DFT results

At the r²SCAN+D3(BJ) level, ordered GaTe0.75Se0.25 [Pm] shows a shortest distance from Ga to its first shell of neighbours of 2.425 Å and a longest distance from Ga to its first shell of neighbours of 2.683 Å.